Simulation summary

r2SCAN+rVV10 run on cubic NaF(100)/tetragonal K2PdCl4(111) junction, fit 2 finished: work of separation per unit area = 0.139 J/m², shortest interatomic distance across the interface = 2.59 Å, interface dipole potential = -0.809 eV